{"compound": "Pd in the Σ5 (001) twist grain boundary of FCC Rh", "system": "one solute atom per 0.72 nm²", "method": "DFT-r2SCAN", "remark": "this method missed its lab check", "E_seg at the most favorable segregation site, relative to a substitutional site in bulk Rh (negative if bound) [eV]": -0.38}